First-principles data

Calculations on the gas-phase reaction [MoI5]2 → 2 MoI5 with a collision-limit estimate on ωB97M(2)//PBE0-D3(BJ) (remark: not checked against measurements; a ground state's spin is unsure) yield a common logarithm of an upper bound on the high-pressure-limit rate constant in s⁻¹ at 200 °C of 11.7.
Calculations on an O atom (neighbours Ga at 1.88 Å (which has 4 O), Ga at 1.90 Å (4 O), In at 2.24 Å (5 O), Zn at 2.45 Å (5 O)) in amorphous phase of InGaZnO4 (3 K/ps quench) (defect-free, quenched sample 1, 1 eV broadening, energy scale calibrated to ZnO's measured peak) with r²SCAN with half a core hole (remark: not checked against measurements; a learned potential made the glass) yield an oxygen K-edge photoabsorption cross section at peak 1 of 5 of 1.02 Mb, a cross section at the 2nd of 5 maxima in the O K-edge NEXAFS of 1.04 Mb, an absolute height of the 3rd of 5 oxygen K-edge absorption peaks of 1.03 Mb, an O K-edge XAS peak cross-section (peak 4 of 5) of 0.59 Mb and an O K-edge XAS peak cross-section (peak 5 of 5) of 0.44 Mb.
With B2GP-PLYP-D3(BJ)//ωB97X-D3(BJ), we obtain for gaseous Au(OH) (name: hydroxogold) (remark: not checked against measurements) a vertical IP of 10.09 eV, an IE_ad of 10.04 eV, an electron affinity (vertical) of 1.53 eV, an adiabatic electron affinity Eea of 1.63 eV and a vertical detachment energy (VDE) of the anion of 1.84 eV.
Calculations on the reaction H* + H* → H2(g) (recombinative desorption) at the two atoms of one dimer (Si-H and Si-H) on Si(001)-(2×1)-H surface with the in-plane lattice strained +3.0% from its unstrained value (2.51 nm² cell) with rev-vdW-DF2//r²SCAN+rVV10 (remark: r2SCAN+rVV10 missed its lab check on barriers) yield an activation energy barrier (Ea) of 2.50 eV and a reverse barrier from the adsorbed products of 0.61 eV.
Calculations on the gas-phase dissociative electron attachment e⁻ + NbO2Br → NbOBr⁻ + O with r²SCAN-D4//ωB97X-D3(BJ) (remark: not checked against measurements) yield a thermodynamic threshold (T = 0 K) of 5.12 eV.
Calculations on bis(acetylacetonato)dioxomolybdenum adsorbed on a full inhibitor layer of acetic acid (bound by AcOH → C2H3O* + O* + ½ H2; 3.9 per nm²) on bare Mo(110) (1.54 nm² cell, gas at 10 Pa) with transition-state theory on r²SCAN+rVV10 (remark: not checked against measurements; with estimated vibrations) yield a lg θeq for molecular adsorption at 250 °C, with no reactions considered of 0.0.
With ωB97M-V//ωB97X-D3(BJ), we obtain for the gas-phase dissociation TaCl5(thf) → TaCl5 + THF (thf: tetrahydrofuran) (remark: not checked against measurements) a BDE at 0 K of 1.16 eV.
With B3LYP-D4/C-PCM with no outer waters, we obtain for aqueous [Cu(C3H6NO2)(H2O)4]⁺ (octahedral, doublet, ligand bound by 1 amine N and 1 carboxyl O; ligand, in any protonation state: L-alaninate) a r(O–H) for the most positive H of 0.972 Å, a ZPE correction of 509.9 kJ mol⁻¹ and a Cu coordination number of 6.
With r²SCAN, we obtain for fluorine interstitial (F_i) in amorphous In-Zn oxide with In:Zn = 1:5 (at a site where it rests at charge -1 as a fluoride ion, with F bonded to Zn at 1.99 Å, Zn at 2.01 Å, Zn at 2.17 Å, Fermi level at the conduction band minimum, against ½F2) (remark: a learned potential made the glass; not checked against measurements; one site in one model; includes a lasting rearrangement of the glass) a formation energy in charge state -1 of -3.28 eV.
With RPBE//rev-vdW-DF2, we obtain for the dissociation step *CH2C(C)C → *CH2CC + *C on the (0001) facet of Ru an activation energy from the adsorbed reactant of 0.29 eV.
With RPBE//r²SCAN+rVV10, we obtain for the reaction AlI2* + F* → Al vacancy + AlFI2(g) at a top Al atom (originally bonded to 3 F and 3 O) on α-Al2O3(0001) slab with a fluorinated surface holding 10.2 F per nm² (in a rebuilt form of the surface, 1.37 nm² cell) (remark: not checked against measurements; a state may be metastable; the starting site has a lower form; the surface has many rebuilt forms, and lower ones may exist) an energy change on desorption of the etch product of 2.39 eV.
With harmonic transition-state theory on optB88-vdW//rev-vdW-DF2, we obtain for the decomposition of surface-bound CHCO to surface-bound CHC and O on Rh(111) with 6.0 coadsorbed CH3C per nm² (1.01 nm² cell) (remark: the same calculation in rev-vdW-DF2 missed its lab check on clean surfaces' barriers) a log10 kf(200 °C) in s⁻¹ of -12.9, a log10 kf(300 °C) in s⁻¹ of -8.5, a log10 kf(400 °C) in s⁻¹ of -5.3 and a 300 °C reverse rate constant per site at unit coverages, log10(k/s⁻¹) of 0.1.
With ωB97M-V//ωB97X-D3(BJ), we obtain for gaseous Ta(NEt2)2⁻ (triplet, anion of: bis(diethylamido)tantalum) (remark: the singlet is spin-contaminated, so the true gap is probably about twice this; a ground state's spin is unsure) a S–T gap E_singlet − E_triplet (without ZPVE) of 0.33 eV.
With r²SCAN+rVV10, we obtain for (In, Nb)-codoped t-HfO2 (P42/nmc) with dopants on 3.12% and 3.12% of cation sites, respectively (stress-free, one quasi-random Hf30InNbO64 cell) a Born effective charge Z* of In (average) of 3.61 e, a Born effective charge Z* of Hf (average) of 5.28 e, a Born effective charge Z* of Nb (average) of 6.01 e and a Born effective charge Z* of O (average) of -2.63 e.
Calculations on gaseous Co(EtCp)2 (name: bis(ethylcyclopentadienyl)cobalt) with binary-encounter-Bethe (BEB) theory on Hartree-Fock orbitals with an ωB97M-V threshold (remark: not checked against measurements; its ionization threshold is unsure; Hartree-Fock's electronic state may differ from DFT's) yield a k_ion (Maxwellian electrons, kBT = 2 eV) of 1.9e-15 m³/s, a k_ion (Maxwellian electrons, kBT = 3 eV) of 9.6e-15 m³/s, a k_ion (Maxwellian electrons, kBT = 5 eV) of 4.8e-14 m³/s and a k_ion (Maxwellian electrons, kBT = 10 eV) of 2.3e-13 m³/s.
With r²SCAN ΔSCF on HSE06+D3(BJ) geometries, we obtain for an O atom (bonded to 1 H at 0.96 Å and 3 Hf at 2.17 to 2.61 Å; 1.3 Å into the amorphous HfO2 from the interface) in a stack of amorphous HfO2 on monolayer MoS2 (remark: atoms' shifts narrowly missed their lab check; one small model of the interface) an O 1s XPS peak shift towards higher binding energy from the average position inside the amorphous HfO2 of 1.21 eV.
Calculations on the reaction Zn(CH3)2(g) → ZnCH3* + CH3* (dissociative adsorption; ZnCH3 goes to the As atom and CH3 to the Ga atom) at two bonded surface atoms (bare Ga and bare As) on clean GaAs(110) (1.35 nm² cell) with transition-state theory on r²SCAN+rVV10 (remark: this method missed its lab check on barriers; a barrierless path may exist; a lower path may exist) yield a log10 of the reaction rate per free site in s⁻¹ from the gas at 1 Torr and 700 °C of 4.3.
With CCSD(T)-corrected RPA+rSE//r²SCAN+rVV10, we obtain for α-cristobalite SiO2(101) (4.9 single silanols per nm²) with adsorbed HCl (coverage 0.61 per nm², intact) (remark: not checked against measurements) an E_slab+ads − E_slab − E_ads,free of -0.33 eV.
With HSE06 on r²SCAN geometries, we obtain for the 18 Ga atoms in a-InGaO (In:Ga = 3:1) (defect-free, quenched sample 4) (remark: such values missed their lab check; a learned potential made the glass) a mean absolute ⁷¹Ga quadrupolar coupling constant C_Q over all sites of 15.8 MHz, a mean absolute value of C_Q (eQV_zz/h) for ⁷¹Ga in the 10 GaO4 units of 15.7 MHz and a mean absolute value of C_Q (eQV_zz/h) for ⁷¹Ga in the 7 GaO5 units of 16.8 MHz.
With transition-state theory on rev-vdW-DF2//r²SCAN+rVV10, we obtain for HfCl4 adsorbed on Pt (111), bare (1.07 nm² cell) (remark: this method missed its lab check on desorption; its electronic state is in doubt) an activation energy for molecular desorption from the Arrhenius equation at 250 °C of 1.39 eV, a log10[k_des,mol (s⁻¹)] at 150 °C of 0.6, a log10[k_des,mol (s⁻¹)] at 250 °C of 3.7, a log10[k_des,mol (s⁻¹)] at 350 °C of 5.9 and a log10[k_des,mol (s⁻¹)] at 450 °C of 7.4.
Calculations on a Ti_{i} center in monoclinic HfO2 (net spin 0 μB at charge 0 and 1 μB at charge -1) with HISS (remark: the spin is unsure; a lower electronic state was found; the carrier changes its orbital on the way; from an extrapolated curve; such barriers missed their lab check, and real ones can be far lower) yield a classical electron capture barrier at charge 0 from the configuration coordinate diagram of 0.06 eV and a Marcus barrier for electron capture in charge state 0 of 0.04 eV.
With harmonic transition-state theory on optB88-vdW//rev-vdW-DF2, we obtain for CH3* decomposition to CH2* + H* on the Si termination of C49-TiSi2(021) in the a < c < b cell setting (remark: the same calculation in rev-vdW-DF2 missed its lab check on barriers) a log10 kf(200 °C) in s⁻¹ of 4.1, a log10 kf(300 °C) in s⁻¹ of 5.7, a log10 kf(400 °C) in s⁻¹ of 6.7 and a 300 °C reverse rate constant per site at unit coverages, log10(k/s⁻¹) of 8.5.
Calculations on shear displacement of 1/2[1-10] across the (111) slip plane in Ge [Fd-3m] (in the shuffle set, with 2×10²⁰ free electrons per cm³) with LDA on r²SCAN geometries (remark: not checked against measurements) yield an unstable stacking-fault energy, also relaxed sideways of 1110 mJ/m².
Calculations on aqueous-phase splitting of the Ga(OH)2(H2O)-OIn(OH)2(H2O) cluster at its Ga-O linkage by HCl (model for IGZO, ITO and other In, Ga, Zn or Sn oxides) (3 further explicit waters, etchant at 1 mol/L, its parts already together, a path on which the metal first binds the new group) with r²SCAN-D4/SMD//B3LYP-D4 (remark: this method missed its lab check; the change with temperature is unreliable; rough, as its top isn't a saddle; the metal has fewer neighbors than in many solids, so may react far more easily than its film; the metal may hold too few waters; ωB97M-V's barriers on metals are below measured ones; forms with a further bridge, which can be much lower, were left out) yield a log10 k (Eyring, per bond, k in s⁻¹, 80 °C, 1 M preassociated etchant) of 8.6.
Calculations on the reaction Co(iPr-dad)2* → Co(iPr-dad)* + iPr-dad* on Al/Co-terminated CoAl(110) (iPr-dad: 1,4-diisopropyl-1,4-diazabutadiene) with harmonic transition-state theory on RPBE//rev-vdW-DF2 (remark: DFT didn't follow the whole path; the reactant is unbound in this method, so this means little) yield a log10 kf(200 °C) in s⁻¹ of 13.0, a log10 kf(300 °C) in s⁻¹ of 13.1 and a log10 kf(400 °C) in s⁻¹ of 13.1.
Calculations on atomic H adsorbed on Al-terminated θ-CuAl2(001) precovered with 4.8 N(CH3)2 per nm² (1.46 nm² cell) with rev-vdW-DF2 (remark: the surface itself rearranges; the search may have missed a lower arrangement of the layer) yield a nearest surface Al distance from adsorbate H of 1.69 Å and a nearest surface Cu distance from adsorbate H of 1.80 Å.
With scalar-relativistic PBE0, we obtain for an isolated pair of neutral B and Cr atoms (lowest electronic state found, relative to the separate atoms) (remark: not checked against measurements) an energy relative to the separated atoms at R = 0.8 Å of 52.57 eV, an energy relative to the separated atoms at R = 0.9 Å of 29.95 eV, an energy relative to the separated atoms at R = 1 Å of 17.27 eV, an energy relative to the separated atoms at R = 1.1 Å of 10.07 eV, an energy relative to the separated atoms at R = 1.2 Å of 5.791 eV and an energy relative to the separated atoms at R = 1.3 Å of 3.115 eV.
Calculations on the vapor-phase conversion of CoCl2 and AlH3 into CoHCl and AlH2Cl by exchange of ligands with collision-limit rate theory on CCSD(T)//ωB97X-D3(BJ) (remark: not checked against measurements; no saddle was found, and the real rate may be far lower; the pair may be trapped as a complex) yield a common logarithm of an upper bound on the second-order rate coefficient in cm³ molecule⁻¹ s⁻¹ at 100 °C in the infinite-pressure limit of -9.4, a common logarithm of an upper bound on the second-order rate coefficient in cm³ molecule⁻¹ s⁻¹ at 200 °C in the infinite-pressure limit of -9.3, a common logarithm of an upper bound on the second-order rate coefficient in cm³ molecule⁻¹ s⁻¹ at 300 °C in the infinite-pressure limit of -9.3 and a common logarithm of an upper bound on the second-order rate coefficient in cm³ molecule⁻¹ s⁻¹ at 400 °C in the infinite-pressure limit of -9.2.
Calculations on a Si_{Al} center in wurtzite AlN [P6_3mc] (in its lowest form at each charge) with r²SCAN (remark: not checked against measurements) yield a relaxation volume for q = -1, EF at the VBM of 3.3 Å^3, a relaxation volume at charge -1, Fermi level at the bottom of the conduction band of -3.4 Å^3, a rate of change of the formation energy with equibiaxial tensile strain in (001), charge -1, Fermi level at the top of the valence band of -108 meV/%, a minimum ∂E_form/∂ε over orientations, uniaxial tension along [100] with lateral relaxation, charge state -1, Fermi level at Ev of -53 meV/% and a max ∂E_form/∂ε for [100] uniaxial stress, tension positive, maximum taken over orientations, charge state q = -1, εF = VBM of -10 meV/%.
With PBE0-D3(BJ), we obtain for the gas-phase reaction InH2(tBu) → InH + isobutane (remark: not checked against measurements) a ΔH_rxn at 298 K of -37.0 kJ mol⁻¹ and a reaction entropy at a temperature of 298 K and a pressure of 1 bar of 117 J/(mol K).
Calculations on (diethylamino)trimethylsilane adsorbed on Cu (111), bare (0.88 nm² cell) with RPBE//r²SCAN+rVV10 (remark: not checked against measurements) yield a ΔE_ads for the molecularly adsorbed state (negative = stable) of 0.76 eV.
With PBEsol, we obtain for polar Pca2₁ HfO2 with cation-site fractions of 6.25% Gd and 6.25% Ta (stress-free, one quasi-random Hf28Gd2Ta2O64 cell, single domain, axis 1 the long one and 3 along the polarization as counted from fluorite) (remark: not checked against measurements) a stiffness coefficient C44 of 88 GPa, a stiffness coefficient C55 of 88 GPa and a stiffness coefficient C66 of 128 GPa.